Computed values

DFT-PBEsol predicts that ordered Cd0.125Zn0.875Se0.25Te0.75 (Pmm2) (-0.8% biaxial strain parallel to (010)) (remark: doubtful) has an εs of 11.5.

DFT-PBEsol gives Ba2CaO3 (Immm) (remark: without LO-TO splitting) a highest-frequency Γ mode without LO–TO splitting of 354 1/cm.

PET-MAD-S 1.6 (machine-learned potential) predicts that LaPdPb2Si (I4mm) has a shear modulus (VRH average) of 16.46 GPa, a Young's modulus E in the Hill approximation of 46.02 GPa, an elastic constant C11 of 94.43 GPa, an elastic constant C12 of 77.35 GPa, an elastic constant C13 of 61.45 GPa and an elastic constant C33 of 89.92 GPa.

DFT-r2SCAN predicts that Tl3TeBr (C2/m) (-3% biaxial strain parallel to (100)) (remark: without LO-TO splitting) has a highest-frequency Γ mode without LO–TO splitting of 106 1/cm.